DFT results

- hcp Ag (112̄0) surface, film 5.9 angstroms in thickness: rev-vdW-DF2 (remark: doubtful) density of states within about 0.2 eV of the Fermi level 0.437 states/eV per atom
- Nb₂WCN₂ (112̄0) surface in P3m1, film 8.8 angstroms in thickness: PBE density of states within about 0.2 eV of the Fermi level 0.522 states/eV per atom
- hafnium platinum germanide HfPtGe₂ in Pmn2₁, (100) facet, film 7.7 angstroms in thickness: r2SCAN+rVV10 density of states within about 0.2 eV of the Fermi level 0.608 states/eV per atom
- RhPt in R-3m, (10-10) surface, 5.5 Å film: PBE density of states within about 0.2 eV of the Fermi level 1.805 states/eV per atom
- TiTaAl4 in Amm2, (010) surface, 5.8 Å film: PBEsol density of states within about 0.2 eV of the Fermi level 0.623 states/eV per atom
- PdSn₄ intermetallic in Ccce: vdW-DF-cx density of states within about 0.2 eV of the Fermi level 0.315 states/eV per atom
- lanthanum palladium antimonide LaPd₂Sb₂ in P4/nmm: PBEsol density of states within about 0.2 eV of the Fermi level 0.367 states/eV per atom
- LaAgAl₃ intermetallic in I4mm: LDA density of states within about 0.2 eV of the Fermi level 0.282 states/eV per atom
- CoCuAl intermetallic in F4̄3m: PBEsol density of states within about 0.2 eV of the Fermi level 0.851 states/eV per atom, mean Fermi velocity 3.002 10⁵ m/s, shear modulus (Hill average) 11.28 GPa, Young's modulus (Hill average) 32.94 GPa, elastic constant C11 151.6 GPa, elastic constant C12 134.0 GPa
- WSiC2 in P63mc, (11-20) surface, 4.6 Å film: PBEsol density of states within about 0.2 eV of the Fermi level 0.244 states/eV per atom
- Ir2Pd3 in Immm, (001) surface, 6.8 Å film: PBE density of states within about 0.2 eV of the Fermi level 1.609 states/eV per atom
- titanium niobium nitride TiNbN₂ in I4₁/amd: PBE density of states within about 0.2 eV of the Fermi level 0.451 states/eV per atom
- L11 PtPd (112̄0) surface, film 8.2 angstroms in thickness: PBE density of states within about 0.2 eV of the Fermi level 1.884 states/eV per atom
- L21 TiFe₂Sn: PBE (remark: doubtful) density of states within about 0.2 eV of the Fermi level 0.113 states/eV per atom
- PdSn intermetallic in Pnma, (001) facet, film 6.3 angstroms in thickness: r2SCAN+SOC density of states within about 0.2 eV of the Fermi level 0.497 states/eV per atom
- platinum nickel silicide Pt₅NiSi₃ in Amm2, (010) facet, film 11.3 angstroms in thickness: PBEsol density of states within about 0.2 eV of the Fermi level 0.273 states/eV per atom
- CoCu intermetallic in P6̄m2, (112̄0) facet, film 5.0 angstroms in thickness: PBE density of states within about 0.2 eV of the Fermi level 1.053 states/eV per atom, spin polarisation near the Fermi level -67.84 %, largest spin moment on one atom 1.884 μB
- W₂Ta intermetallic in P3̄m1: PBE density of states within about 0.2 eV of the Fermi level 0.448 states/eV per atom, mean Fermi velocity 7.172 10⁵ m/s
- AuCu₃Sn₄ intermetallic in C2/m: PBE density of states within about 0.2 eV of the Fermi level 0.336 states/eV per atom, shear modulus (Hill average) 30.19 GPa, Young's modulus (Hill average) 80.07 GPa
- iron nickel boride FeNiB in Ima2: LDA density of states within about 0.2 eV of the Fermi level 0.774 states/eV per atom, spin polarisation near the Fermi level -40.60 %, largest spin moment on one atom 2.046 μB
- RuPdNiSi6 in I4mm: PBE density of states within about 0.2 eV of the Fermi level 0.270 states/eV per atom
- tungsten cobalt boride W₂CoB₂ in Immm, (100) facet, film 9.5 angstroms in thickness: RPBE density of states within about 0.2 eV of the Fermi level 0.465 states/eV per atom
- titanium molybdenum nitride TiMoN in I4₁md, (110) facet, film 5.9 angstroms in thickness: PBE density of states within about 0.2 eV of the Fermi level 0.953 states/eV per atom
- Nb₂MoCN₂ (112̄0) surface in P6̄m2, film 7.4 angstroms in thickness: rev-vdW-DF2 density of states within about 0.2 eV of the Fermi level 0.613 states/eV per atom